Simulation summary

DFT (PBEsol) run on TaN (tantalum nitride) (space group I41md), oxygen incorporated on the nitrogen sublattice, 1 of 18 replaced finished: substitution energy = 0.01 eV